We ran r2SCAN on Cs2Li2ZrS4 (P4_2/mcm) and found that its density is 3.17 g/cm³, its ΔE vs. competing phases is 46 meV atom⁻¹ and its E_coh per atom is 4.08 eV per atom.
When YCuMg2S4 (Cmcm) is calculated with r2SCAN, the cell volume per atom is 18.3 Å³ per atom.
We ran r2SCAN on Ca2Y2Hf4N7 (P3m1) and found that its cell volume per atom is 14.0 Å³ per atom.
When a (102)-oriented ReIrSi2 surface (P2_1) is calculated with r2SCAN, the E_vac − EF is 4.84 eV.
We ran r2SCAN on Tl2Zn3S4 (Ibam) and found that its density is 5.88 g/cm³, its ΔE vs. competing phases is 66 meV atom⁻¹ and its E_coh per atom is 2.99 eV per atom.
We ran r2SCAN on Ti3NbC4 (I4/mmm) and found that its E_form is -0.91 eV per atom.
When a (0001)-oriented Ni4AsTe7 surface (P3m1) (slab: large) is calculated with r2SCAN, the E_ads(H) from r2SCAN is 0.27 eV, the ΔE_ads(CO) at the r²SCAN level is -0.04 eV and the ΔE(H*) − ΔE(CO*) computed with r2SCAN is 0.31 eV.
We ran r2SCAN on Ni6RuZn (P-6m2) and found that its incompressibility is 199 GPa.
We ran r2SCAN+rVV10 on Li2CdTe2 (R3m) and found that its incompressibility is 27 GPa.
We ran G0W0 with spin-orbit coupling on Hg2CdZn2Be3Te8 (P-4) and found that its calculated Eg is 1.99 eV.
When Y2O2S (P63/mmc) is calculated with r2SCAN, the E_form is -3.50 eV per atom.
When TaNb5HgBi (Cmcm) is calculated with r2SCAN, the net spin moment is 0.00 μ_B/atom.
When the (100) surface of Hf3BO (Pnma) is calculated with r2SCAN, the E_surf is 2.01 J/m^2.
We ran HSE06 with spin-orbit coupling on Be3Hg2Si5As10 (I-4) and found that its calculated Eg is 1.54 eV.
When Co3CuGe4 (R3) is calculated with r2SCAN, the incompressibility is 137 GPa.
We ran r2SCAN on Sr2La2Cu3O10 (I4/mmm) and found that its density is 6.55 g/cm³, its ΔE vs. competing phases is 17 meV atom⁻¹, its E_coh per atom is 5.20 eV per atom and its D(EF) is 0.17 per eV per atom.
When the (010) surface of wolframite-type NiMoO4 (P2/c) is calculated with r2SCAN, the E_vac − E_VBM is 6.40 eV.
We ran HSE06 on CdBe31Te32 (P-43m) and found that its calculated Eg is 2.70 eV.
When Y2Mn2O7 (Fd-3m) is calculated with r2SCAN+U, the density is 5.45 g/cm³ and the ΔE vs. competing phases is -54 meV atom⁻¹.
We ran r2SCAN on a (103)-oriented ReAlGe surface (I4mm) (remark: may be polar) and found that its E_surf is 2.31 J/m^2.
We ran r2SCAN on RhBO3 (P-62c) and found that its cell volume per atom is 9.6 Å³ per atom.
When ordered HfSb0.5As0.5 (P6_3/mmc) is calculated with r2SCAN, the elastic shear modulus is 65 GPa and the modulus of elasticity in tension is 165 GPa.
When Ga2CrS4 (I-4) is calculated with r2SCAN, the cell volume per atom is 22.0 Å³ per atom.
When a (010)-oriented Ag2HgGeTe3S surface (Cm) is calculated with r2SCAN (remark: on (010), next to Hg and Te), the r2SCAN activation energy for H2 dissociation from the gas phase is 1.09 eV and the r2SCAN saddle-point energy for H2 dissociation is 1.09 eV.